Relaxed structures from a DFT study of these cases:
- a 2-atom Nb cluster on α-cristobalite SiO2(101) with 2.4 OSiMe3 and 2.4 OH per nm²
- a single Nb adatom on α-cristobalite SiO2(101) with 2.4 OSiMe3 and 2.4 OH per nm²
- a 3-atom Nb cluster on α-cristobalite SiO2(101) with 2.4 OSiMe3 and 2.4 OH per nm²
- a 4-atom Nb cluster on α-cristobalite SiO2(101) with 2.4 OSiMe3 and 2.4 OH per nm²
- a 5-atom Nb cluster on α-cristobalite SiO2(101) with 2.4 OSiMe3 and 2.4 OH per nm²
- a 6-atom Nb cluster on α-cristobalite SiO2(101) with 2.4 OSiMe3 and 2.4 OH per nm²

They can include metastable forms and reference structures, such as a clean host or a free molecule. Learned potentials proposed many of the starting structures, and made any amorphous part.

A slab (C12H48Nb6O64Si36, net moment 2 μB), relaxed in r2SCAN+rVV10 with the first 40 atoms held:
166
Lattice="12.8567 0 0 -2.0524 12.6918 0 0 0 30.6" pbc="T T F"
H 7.08 2.814 2
H 3.353 5.987 2
H -0.375 9.16 2
H 8.755 12.333 2
H 1.73 0.184 2.474
H 10.859 3.357 2.474
H 7.132 6.53 2.474
H 3.405 9.703 2.474
O 5.86 1.102 3.332
O 2.133 4.275 3.332
O 11.262 7.448 3.332
O 7.535 10.621 3.332
Si 6.589 2.542 3.355
Si 2.862 5.715 3.355
Si -0.866 8.888 3.355
Si 8.264 12.061 3.355
Si 2.254 0.294 3.843
O 9.266 0.518 3.774
Si 11.383 3.467 3.843
O 5.539 3.691 3.774
Si 7.656 6.64 3.843
O 1.812 6.864 3.774
Si 3.929 9.813 3.843
O 10.942 10.037 3.774
O 0 2.816 3.898
O 9.129 5.989 3.898
O 5.402 9.162 3.898
O 1.675 12.335 3.898
Si 5.232 0.017 4.345
O 2.383 1.84 4.29
Si 1.505 3.19 4.345
O 11.512 5.013 4.29
Si 10.634 6.363 4.345
O 7.785 8.186 4.29
Si 6.907 9.536 4.345
O 4.058 11.358 4.29
O 7.806 2.577 4.414
O 4.078 5.75 4.414
O 0.351 8.923 4.414
O 9.48 12.096 4.414
Si 9.102 1.713 4.848
Si 5.37 4.893 4.838
Si 1.654 8.077 4.824
Si 10.775 11.236 4.849
O 10.401 2.678 4.869
O 6.683 5.836 4.867
O 2.96 9.022 4.863
O -0.775 12.19 4.864
O 5.326 0.663 5.831
O 7.029 10.175 5.824
O 1.435 3.752 5.88
O 10.692 6.945 5.857
O 8.907 1.075 6.316
O 5.082 4.321 6.318
O 1.476 7.499 6.31
O 10.578 10.603 6.32
O 6.054 8.165 7.146
O 2.062 11.472 7.109
Si 4.866 0.198 7.307
Si 6.611 9.675 7.296
O 7.374 3.815 7.414
O 9.719 5.051 7.401
Si 10.318 6.552 7.377
Si 1.147 3.423 7.45
O 0.475 1.977 7.61
O 3.744 7.032 7.617
O 11.108 0.597 7.73
Si 5.874 4.332 7.719
Si 2.256 7.63 7.711
O -0.087 10.056 7.717
Si 9.582 1.09 7.787
O 5.425 10.624 7.839
Si -1.587 10.674 7.78
O 3.806 1.246 7.917
O 9.186 7.56 7.924
O 2.554 3.53 8.246
Si 8.776 4.012 8.185
O 0.162 4.511 8.153
Si 5.232 7.256 8.204
Si 1.398 10.474 8.193
O 6.112 0.096 8.333
O 11.609 6.685 8.341
O 2.321 9.148 8.268
O -1.475 12.185 8.305
O 9.516 2.608 8.358
O 5.961 5.822 8.359
O 7.829 9.749 8.35
Si 12.539 0.851 8.492
O 8.715 0.119 8.746
O 1.402 6.756 8.739
Si 3.712 2.574 8.833
O 5.125 3.371 8.773
O 10.409 9.763 8.798
Si 5.328 11.906 8.822
Si 0.045 5.917 8.924
Si 9.075 8.86 8.886
O 8.385 4.558 9.697
O 5.243 7.933 9.676
O 1.42 11.152 9.673
H 7.988 5.436 9.775
H 4.969 8.853 9.765
H 0.879 11.94 9.798
O 12.355 1.171 10.026
H -0.116 8.995 10.198
O 3.387 2.138 10.34
O 5.154 11.308 10.313
H 11.044 3.786 10.416
O 8.851 8.338 10.387
O -0.006 5.924 10.572
H 2.673 8.221 10.732
H 5.279 0.94 10.905
H 2.972 6.507 10.98
H 6.944 1.518 11.128
C -0.322 8.668 11.218
H 8.49 11.259 11.212
H 11.461 8.495 11.286
H 0.856 3.175 11.43
C 2.464 7.38 11.392
H 1.857 4.675 11.464
C 6.147 0.902 11.563
Nb 11.226 1.93 11.576
Nb 9.347 3.697 11.611
H 4.615 4.694 11.557
Si 0.632 7.132 11.604
H 10.141 10.774 11.582
H 6.136 9.116 11.788
H 2.547 10.635 11.806
Si 4.688 11.868 11.809
Si 3.223 2.708 11.89
Si 8.61 8.893 11.935
H -0.052 9.491 11.885
C 9.103 10.687 11.917
C 1.669 3.722 11.954
Nb 11.787 4.468 12.001
H 6.635 7.476 12.19
H 5.613 3.466 12.32
C 4.608 3.887 12.297
H 2.917 7.593 12.364
C 6.841 8.534 12.381
H 5.881 1.361 12.517
C 3.4 10.714 12.483
H 10.152 7.058 12.604
H 3.82 9.717 12.629
H 6.985 12.478 12.557
H 3.741 0.447 12.819
H 2.009 0.812 12.831
H 9.026 11.174 12.892
C 3.007 1.232 12.998
H 1.381 3.881 13
C 6.128 11.928 13.001
C 9.684 7.92 13.134
H 4.422 4.351 13.271
H 6.514 10.955 13.3
C 0.362 6.508 13.35
H 6.652 8.724 13.44
Nb 9.026 1.917 13.451
H 3.044 11.066 13.455
Nb 9.582 5.021 13.593
H -0.541 5.893 13.62
H 10.498 8.511 13.562
H 1.254 6.008 13.733
H 5.791 12.421 13.927
H 0.207 7.397 13.973
H 9.071 7.564 13.973
H 3.063 1.52 14.05
Nb 11.039 2.958 14.134

A slab (C12H48Nb6O64Si36), relaxed in r2SCAN+rVV10 with the first 40 atoms held:
166
Lattice="12.8567 0 0 -2.0524 12.6918 0 0 0 30.6" pbc="T T F"
H 7.08 2.814 2
H 3.353 5.987 2
H -0.375 9.16 2
H 8.755 12.333 2
H 1.73 0.184 2.474
H 10.859 3.357 2.474
H 7.132 6.53 2.474
H 3.405 9.703 2.474
O 5.86 1.102 3.332
O 2.133 4.275 3.332
O 11.262 7.448 3.332
O 7.535 10.621 3.332
Si 6.589 2.542 3.355
Si 2.862 5.715 3.355
Si -0.866 8.888 3.355
Si 8.264 12.061 3.355
Si 2.254 0.294 3.843
O 9.266 0.518 3.774
Si 11.383 3.467 3.843
O 5.539 3.691 3.774
Si 7.656 6.64 3.843
O 1.812 6.864 3.774
Si 3.929 9.813 3.843
O 10.942 10.037 3.774
O 0 2.816 3.898
O 9.129 5.989 3.898
O 5.402 9.162 3.898
O 1.675 12.335 3.898
Si 5.232 0.017 4.345
O 2.383 1.84 4.29
Si 1.505 3.19 4.345
O 11.512 5.013 4.29
Si 10.634 6.363 4.345
O 7.785 8.186 4.29
Si 6.907 9.536 4.345
O 4.058 11.358 4.29
O 7.806 2.577 4.414
O 4.078 5.75 4.414
O 0.351 8.923 4.414
O 9.48 12.096 4.414
Si 9.109 1.723 4.841
Si 5.379 4.897 4.838
Si 1.645 8.062 4.828
O 10.408 2.68 4.864
O 6.681 5.852 4.865
O 2.95 9.017 4.863
Si 10.784 11.227 4.855
O -0.779 12.197 4.863
O 1.537 3.797 5.848
O 10.692 7.061 5.804
O 6.918 10.217 5.82
O 5.164 0.606 5.855
O 8.938 1.146 6.336
O 5.213 4.32 6.336
O 1.44 7.375 6.271
O 10.676 10.524 6.307
O 9.654 5.211 7.242
O 5.746 8.415 7.243
Si 10.271 6.702 7.315
Si 6.458 9.86 7.325
Si 4.796 0.376 7.414
Si 1.146 3.543 7.398
O 0.505 2.091 7.559
O 2.049 11.639 7.643
O 11.174 0.674 7.706
O 7.448 3.864 7.7
O 3.66 6.85 7.66
Si 2.203 7.552 7.676
Si 9.692 1.266 7.765
Si 5.962 4.472 7.758
Si -1.542 10.701 7.792
O 0.095 4.669 7.882
O 9.153 7.73 7.871
O -0.055 10.052 7.943
O 5.396 10.931 7.926
O 3.798 1.525 7.955
O 2.43 9.117 7.968
O -1.418 12.265 8.086
O 6.184 0.516 8.234
Si 5.105 7.309 8.227
O 9.751 2.791 8.294
O 2.467 3.728 8.332
Si 8.938 4.176 8.253
O 6.072 6.013 8.254
O 11.541 6.806 8.304
O 7.726 9.885 8.316
Si 12.633 0.913 8.412
Si 1.472 10.348 8.423
O 8.788 0.389 8.784
O 5.086 3.656 8.835
Si -0.052 5.951 8.843
O 1.284 6.874 8.814
Si 8.981 9.016 8.847
O 10.319 9.924 8.815
Si 5.332 12.296 8.786
Si 3.696 2.84 8.871
O 8.943 4.777 9.761
O 5.031 7.863 9.751
H 8.472 5.603 9.907
H 4.447 8.605 9.944
O 12.539 1.168 9.975
O 1.603 10.367 10.036
H 2.301 0.047 10.149
O 8.671 8.517 10.342
O -0.261 5.546 10.386
H -0.4 8.564 10.425
O 5.038 12.021 10.376
O 3.468 2.563 10.476
H 3.372 5.713 10.548
H 8.223 2.454 10.576
H 10.797 8.105 10.777
H 6.495 2.252 10.896
H 4.993 5.131 10.938
H 6.779 6.229 11.073
H 6.182 9.906 11.068
C -1.062 8.144 11.2
H 10.197 0.693 11.276
C 7.498 2.061 11.288
C 3.983 5.252 11.329
Nb 0.765 0.078 11.394
Nb 2.737 11.522 11.391
H 7.859 11.651 11.38
H 0.853 3.913 11.504
Si 7.797 0.257 11.613
Nb 0.103 10.625 11.565
Nb 3.234 0.633 11.702
Si -0.366 6.503 11.739
H 1.936 7.385 11.712
Si 3.29 3.611 11.805
Si 7.929 8.287 11.806
C 7.568 12.616 11.797
C 7.41 6.503 11.923
H 8.246 5.806 11.99
C 6.429 9.38 11.99
H -1.117 8.782 12.102
H 7.622 2.64 12.209
H 4.022 5.948 12.167
C 1.514 3.574 12.302
H 5.554 8.79 12.273
H 10.389 5.483 12.503
C 1.278 6.964 12.477
H -1.557 11.16 12.462
H 1.234 2.536 12.551
H 6.802 6.366 12.822
H 6.603 10.123 12.77
H 7.867 12.625 12.85
H 5.359 2.726 12.927
C 11.387 5.605 12.931
H 5.67 0.034 12.982
H 1.812 6.175 12.998
C 4.685 12.349 13.029
H 11.778 4.604 13.128
H 9.555 9.681 13.065
H 4.666 11.251 13.096
C 4.295 2.783 13.158
H 1.335 4.174 13.196
H 1.086 7.777 13.19
C 9.109 8.69 13.184
H 9.919 7.967 13.278
H 3.952 1.788 13.532
Nb 1.474 11.022 13.671
Nb -0.434 12.23 13.823
H 11.296 6.13 13.884
H 7.047 0.026 14.008
H 4.184 3.409 14.052
H 8.555 8.686 14.128

A slab (C12H48Nb6O64Si36), relaxed in r2SCAN+rVV10 with the first 40 atoms held:
166
Lattice="12.8567 0 0 -2.0524 12.6918 0 0 0 30.6" pbc="T T F"
H 7.08 2.814 2
H 3.353 5.987 2
H -0.375 9.16 2
H 8.755 12.333 2
H 1.73 0.184 2.474
H 10.859 3.357 2.474
H 7.132 6.53 2.474
H 3.405 9.703 2.474
O 5.86 1.102 3.332
O 2.133 4.275 3.332
O 11.262 7.448 3.332
O 7.535 10.621 3.332
Si 6.589 2.542 3.355
Si 2.862 5.715 3.355
Si -0.866 8.888 3.355
Si 8.264 12.061 3.355
Si 2.254 0.294 3.843
O 9.266 0.518 3.774
Si 11.383 3.467 3.843
O 5.539 3.691 3.774
Si 7.656 6.64 3.843
O 1.812 6.864 3.774
Si 3.929 9.813 3.843
O 10.942 10.037 3.774
O 0 2.816 3.898
O 9.129 5.989 3.898
O 5.402 9.162 3.898
O 1.675 12.335 3.898
Si 5.232 0.017 4.345
O 2.383 1.84 4.29
Si 1.505 3.19 4.345
O 11.512 5.013 4.29
Si 10.634 6.363 4.345
O 7.785 8.186 4.29
Si 6.907 9.536 4.345
O 4.058 11.358 4.29
O 7.806 2.577 4.414
O 4.078 5.75 4.414
O 0.351 8.923 4.414
O 9.48 12.096 4.414
Si 9.107 1.716 4.843
Si 5.372 4.898 4.832
Si 1.647 8.071 4.83
Si 10.776 11.232 4.845
O 10.4 2.683 4.867
O 6.682 5.843 4.867
O 2.956 9.018 4.865
O -0.775 12.185 4.863
O 5.25 0.647 5.844
O 10.726 7.012 5.83
O 7.009 10.2 5.814
O 1.497 3.728 5.886
O 8.933 1.081 6.316
O 5.119 4.336 6.32
O 1.436 7.468 6.306
O 10.595 10.534 6.293
O 5.91 8.314 7.192
O 9.69 5.178 7.316
Si 6.553 9.789 7.3
O 2.047 11.541 7.331
Si 4.843 0.274 7.365
Si 10.341 6.653 7.353
Si 1.176 3.422 7.455
O 7.412 3.897 7.478
O 3.692 6.962 7.582
O 0.531 1.99 7.683
Si 5.921 4.442 7.71
Si 2.216 7.6 7.707
Si -1.555 10.712 7.732
O 11.175 0.709 7.772
Si 9.656 1.177 7.758
O -0.082 10.026 7.776
O 5.436 10.824 7.822
O 9.262 7.718 7.91
O 3.823 1.363 7.995
O 0.144 4.542 8.027
Si 8.828 4.144 8.2
Si 5.144 7.309 8.196
O 2.355 9.126 8.207
O -1.44 12.229 8.181
O 6.156 0.302 8.31
O 9.58 2.727 8.275
O 2.558 3.62 8.318
O 6.002 5.946 8.299
O 7.786 9.836 8.336
Si 1.398 10.435 8.322
O 11.607 6.699 8.356
Si 12.562 0.959 8.738
O 8.768 0.287 8.793
O 5.168 3.518 8.786
O 1.367 6.772 8.787
Si 5.352 12.099 8.808
Si 3.777 2.718 8.861
Si 0.033 5.878 8.903
Si 9.041 8.987 8.892
O 10.361 9.951 8.861
H 10.917 2.822 9.403
O 8.688 4.643 9.736
O 5.051 7.912 9.697
O 11.666 2.329 9.784
H 4.606 8.756 9.831
H 8.43 5.552 9.91
O 1.436 10.902 9.866
H -0.374 8.669 10.02
H 0.661 11.375 10.278
O 5.14 11.568 10.314
O 8.762 8.47 10.378
O 3.614 2.371 10.466
O -0.075 5.608 10.518
Nb 10.755 11.812 10.608
Nb 1.612 1.152 10.741
H 7.932 1.903 10.939
H 11.058 8.175 10.928
H 6.185 1.646 10.967
H 4.958 5.28 10.984
C -0.73 8.363 11.005
H 2.697 6.744 11.136
Nb 11.17 0.67 11.227
H 2.108 8.398 11.223
H 6.178 4.044 11.304
Nb 0.162 2.969 11.435
H 1.904 4.629 11.416
C 7.112 1.462 11.515
H 7.735 11.648 11.538
Si 0.215 6.889 11.617
C 5.25 4.481 11.671
C 2.019 7.405 11.675
H -0.565 9.212 11.681
H 6.284 9.534 11.685
Si 5.33 12.333 11.776
Si 3.88 3.245 11.906
H 7.84 5.808 11.997
H 9.588 6.044 11.974
H 5.943 7.837 11.97
Si 8.38 8.239 11.977
C 2.33 4.189 12.326
C 6.591 8.662 12.265
C 8.65 6.439 12.371
C 7.099 12.078 12.354
H 7.069 1.998 12.466
H 3.109 11.561 12.496
H 5.449 4.944 12.643
H 2.37 7.478 12.708
H 9.624 10.312 12.657
H 9.571 0.341 12.762
H 4.566 1.05 12.85
Nb 0.536 0.52 12.914
H 1.584 3.596 12.927
C 4.114 11.532 12.927
H 2.549 5.038 12.983
C 9.484 9.29 13.049
H 4.374 10.481 13.074
C 4.216 2.001 13.249
H 10.473 8.846 13.177
H 7.203 11.352 13.161
Nb 11.673 2.26 13.265
H 11.417 6.066 13.272
C -0.389 6.357 13.29
H 6.42 8.876 13.324
H 8.677 6.302 13.456
H 0.171 5.512 13.696
H 3.301 1.81 13.818
H 4.973 2.37 13.948
H 4.087 12.015 13.906
H -0.28 7.201 13.98
H 9.041 9.393 14.044

A slab (C12H48Nb6O64Si36), relaxed in r2SCAN+rVV10 with the first 40 atoms held:
166
Lattice="12.8567 0 0 -2.0524 12.6918 0 0 0 30.6" pbc="T T F"
H 7.08 2.814 2
H 3.353 5.987 2
H -0.375 9.16 2
H 8.755 12.333 2
H 1.73 0.184 2.474
H 10.859 3.357 2.474
H 7.132 6.53 2.474
H 3.405 9.703 2.474
O 5.86 1.102 3.332
O 2.133 4.275 3.332
O 11.262 7.448 3.332
O 7.535 10.621 3.332
Si 6.589 2.542 3.355
Si 2.862 5.715 3.355
Si -0.866 8.888 3.355
Si 8.264 12.061 3.355
Si 2.254 0.294 3.843
O 9.266 0.518 3.774
Si 11.383 3.467 3.843
O 5.539 3.691 3.774
Si 7.656 6.64 3.843
O 1.812 6.864 3.774
Si 3.929 9.813 3.843
O 10.942 10.037 3.774
O 0 2.816 3.898
O 9.129 5.989 3.898
O 5.402 9.162 3.898
O 1.675 12.335 3.898
Si 5.232 0.017 4.345
O 2.383 1.84 4.29
Si 1.505 3.19 4.345
O 11.512 5.013 4.29
Si 10.634 6.363 4.345
O 7.785 8.186 4.29
Si 6.907 9.536 4.345
O 4.058 11.358 4.29
O 7.806 2.577 4.414
O 4.078 5.75 4.414
O 0.351 8.923 4.414
O 9.48 12.096 4.414
Si 9.111 1.706 4.85
Si 5.38 4.899 4.83
Si 1.652 8.079 4.84
Si 10.768 11.229 4.848
O 10.394 2.688 4.862
O 6.685 5.848 4.865
O 2.962 9.021 4.863
O -0.775 12.174 4.861
O 5.239 0.659 5.835
O 7.041 10.24 5.786
O 1.51 3.751 5.869
O 10.614 6.952 5.866
O 8.993 1 6.297
O 5.179 4.337 6.322
O 10.524 10.531 6.288
O 1.446 7.595 6.362
O 5.687 8.502 7.105
Si 6.418 9.933 7.225
Si 4.702 0.432 7.34
O 1.777 11.758 7.34
Si 1.004 3.52 7.396
Si 10.165 6.749 7.404
O 0.161 2.174 7.564
O 9.412 5.339 7.574
O 5.335 11.058 7.597
Si -1.708 10.818 7.749
Si 9.607 1.184 7.791
O 7.281 3.876 7.846
Si 5.837 4.579 7.77
O 0.041 4.773 7.793
O 3.563 7.16 7.842
Si 2.089 7.812 7.827
O 3.818 1.671 7.855
O 9.133 7.906 7.88
O -0.26 10.082 7.857
O 9.672 2.784 8.02
O -1.512 12.36 7.995
O 11.013 0.514 8.142
O 5.99 6.14 8.161
Si 5.098 7.482 8.208
Si 8.8 4.07 8.336
O 5.933 0.362 8.376
O 2.274 3.653 8.422
O 11.43 6.81 8.404
O 2.162 9.354 8.356
O 7.561 9.948 8.363
Si 1.174 10.649 8.35
Si -0.154 0.999 8.745
Si 5.187 12.19 8.737
O 8.525 0.481 8.804
O 4.869 3.909 8.847
Si -0.101 5.988 8.823
O 1.157 6.99 8.84
Si 3.625 2.887 8.901
Si 8.851 9.137 8.879
O 10.158 10.126 8.88
O 1.493 1.231 9.585
O 5.245 8.094 9.7
H 1.55 2.188 9.763
O 1.046 11.356 9.841
H 0.73 12.283 9.759
H 4.907 8.979 9.881
O 8.827 4.211 9.987
H -0.634 8.562 10.209
O 4.998 11.447 10.16
H 8.239 4.857 10.397
O -0.159 5.486 10.391
O 8.621 8.721 10.417
O 3.59 2.491 10.471
Nb 10.973 0.511 10.651
H 7.492 1.729 10.82
Nb 12.155 3.163 10.816
H 5.745 1.452 10.905
H 10.82 7.801 10.957
H 2.517 6.744 11.102
C -0.998 8.083 11.12
Nb 10.184 11.189 11.063
H 4.967 5.267 11.247
C 6.691 1.281 11.418
Nb 0.605 0.881 11.543
H 6.14 3.961 11.481
H 1.841 8.325 11.462
Nb 10.165 2.979 11.562
H 1.931 4.693 11.586
Si 0.051 6.656 11.634
H 7.359 11.451 11.597
H 7.544 5.945 11.691
Si 5.001 12.172 11.668
H 9.335 6.108 11.752
C 1.821 7.27 11.754
H 6.015 9.563 11.76
C 5.232 4.417 11.882
H -0.97 8.849 11.908
Nb -0.564 11.525 11.928
Si 3.829 3.185 11.967
Si 8.135 8.301 11.955
H 5.697 7.862 12.063
C 8.386 6.468 12.159
H 2.744 11.374 12.216
C 6.355 8.692 12.314
C 6.754 12.055 12.297
H 9.243 0.388 12.356
H 6.682 1.803 12.375
C 2.276 4.091 12.426
H 1.467 3.393 12.694
C 3.73 11.276 12.684
H 4.426 0.917 12.821
H 2.193 7.197 12.778
H 3.956 10.211 12.759
H 5.454 4.796 12.883
H 9.201 10.339 13.066
H 11.221 5.81 13.232
C -0.556 5.97 13.246
H 8.357 6.192 13.216
H 10.213 8.898 13.242
C 9.18 9.236 13.179
C 4.098 1.86 13.252
H 2.44 4.749 13.283
H 6.897 11.616 13.285
H 6.25 8.915 13.379
H -0.097 5.024 13.533
H 3.662 11.679 13.697
H 3.162 1.659 13.78
H 4.842 2.172 13.991
H -0.329 6.708 14.023
H 8.733 9.093 14.168

A slab (C12H48Nb6O64Si36), relaxed in r2SCAN+rVV10 with the first 40 atoms held:
166
Lattice="12.8567 0 0 -2.0524 12.6918 0 0 0 30.6" pbc="T T F"
H 7.08 2.814 2
H 3.353 5.987 2
H -0.375 9.16 2
H 8.755 12.333 2
H 1.73 0.184 2.474
H 10.859 3.357 2.474
H 7.132 6.53 2.474
H 3.405 9.703 2.474
O 5.86 1.102 3.332
O 2.133 4.275 3.332
O 11.262 7.448 3.332
O 7.535 10.621 3.332
Si 6.589 2.542 3.355
Si 2.862 5.715 3.355
Si -0.866 8.888 3.355
Si 8.264 12.061 3.355
Si 2.254 0.294 3.843
O 9.266 0.518 3.774
Si 11.383 3.467 3.843
O 5.539 3.691 3.774
Si 7.656 6.64 3.843
O 1.812 6.864 3.774
Si 3.929 9.813 3.843
O 10.942 10.037 3.774
O 0 2.816 3.898
O 9.129 5.989 3.898
O 5.402 9.162 3.898
O 1.675 12.335 3.898
Si 5.232 0.017 4.345
O 2.383 1.84 4.29
Si 1.505 3.19 4.345
O 11.512 5.013 4.29
Si 10.634 6.363 4.345
O 7.785 8.186 4.29
Si 6.907 9.536 4.345
O 4.058 11.358 4.29
O 7.806 2.577 4.414
O 4.078 5.75 4.414
O 0.351 8.923 4.414
O 9.48 12.096 4.414
Si 5.37 4.896 4.848
Si 1.652 8.079 4.832
Si 10.77 11.238 4.837
Si 9.105 1.714 4.85
O 10.398 2.68 4.868
O 6.682 5.842 4.865
O 2.958 9.025 4.862
O -0.77 12.172 4.862
O 7.007 10.124 5.849
O 5.274 0.6 5.859
O 1.613 3.755 5.862
O 10.708 6.908 5.876
O 8.922 1.081 6.335
O 5.102 4.37 6.347
O 1.414 7.579 6.334
O 10.45 10.608 6.283
O 5.524 8.476 7.208
O 0.24 2.055 7.281
Si 1.447 3.107 7.347
O 9.223 5.334 7.336
Si 6.816 9.443 7.295
Si 3.084 12.672 7.345
Si 10.535 6.283 7.359
O 1.807 11.675 7.358
O 4.414 11.831 7.728
Si 9.454 1.276 7.845
O 2.772 2.308 7.848
Si 1.942 7.737 7.843
O 8.086 8.564 7.777
O -0.345 10.12 7.778
Si 11.059 10.853 7.753
O 7.119 3.892 7.907
Si 5.655 4.552 7.852
O 11.794 5.411 7.858
O 3.411 7.092 7.941
O 10.93 0.727 8.146
O -1.591 12.38 8.137
O 9.443 2.843 8.229
Si 8.62 4.227 8.347
O 5.765 6.088 8.336
Si 4.925 7.466 8.33
Si 1.089 10.596 8.32
O 1.274 4.339 8.403
O 10.36 7.478 8.436
O 2.018 9.269 8.406
O 6.621 10.602 8.394
O 5 1.148 8.45
Si 12.486 1.245 8.618
O 0.903 6.924 8.739
Si 9.296 8.606 8.841
O 10.037 10.068 8.786
Si 5.589 11.759 8.832
O 8.478 0.466 8.888
Si 3.972 2.317 8.918
O 4.696 3.762 8.869
Si 0.208 5.461 8.862
H 10.965 3.064 9.179
O 11.908 2.892 9.292
O 5.035 8.14 9.796
O 0.809 11.317 9.782
O 8.746 4.77 9.865
H 4.976 9.097 9.898
H -0.224 8.608 10.233
O 5.002 11.355 10.274
O 8.819 8.482 10.376
Nb 0.803 0.024 10.518
O 3.581 2.038 10.46
H 9.151 4.195 10.531
O -0.125 5.42 10.454
H 1.431 11.172 10.506
Nb 10.645 0.265 10.747
H 2.699 6.073 10.832
H 6.404 1.56 11.002
H 2.464 7.795 11.009
Nb 9.695 10.969 10.996
Nb -0.096 2.3 11.124
H 4.625 4.947 11.238
C -0.479 8.213 11.216
H 11.293 8.114 11.256
H 1.461 4.017 11.408
H 8.079 1.277 11.514
C 2.222 6.829 11.459
H 10.246 6.045 11.595
Si 0.363 6.59 11.57
H 6.361 6.816 11.599
H 5.854 3.787 11.724
H 2.701 10.474 11.706
H 2.199 12.215 11.666
C 7.026 1.074 11.759
Si 4.665 11.934 11.806
Si 3.582 2.796 11.941
Si 8.55 7.885 11.923
C 4.854 4.159 11.956
H 6.15 8.509 12.03
H -0.195 8.959 11.965
C 2.877 11.481 12.107
C 6.748 7.623 12.223
C 1.894 3.523 12.286
H 8.731 5.468 12.279
C 9.443 6.294 12.287
H 2.704 6.792 12.439
H 6.846 1.55 12.724
Nb 10.947 1.862 12.747
H 1.217 2.775 12.776
H 6.732 11.059 12.821
H 8.78 10.22 12.948
Nb 10.32 12.684 12.885
H 1.974 4.309 13.042
H 4.89 4.612 12.951
C 9.218 9.201 13.083
H 10.312 9.266 13.063
C 5.676 11.076 13.098
H -0.634 5.021 13.225
H 2.64 11.439 13.171
C -0.138 5.997 13.272
H 9.868 6.343 13.292
H 6.617 7.336 13.271
H 5.322 10.06 13.285
H 3.095 0.85 13.361
H 4.843 1.177 13.408
C 3.858 1.633 13.363
H -0.832 6.702 13.733
H 0.721 5.907 13.938
H 5.595 11.636 14.035
H 8.936 8.94 14.109
H 3.725 2.223 14.276
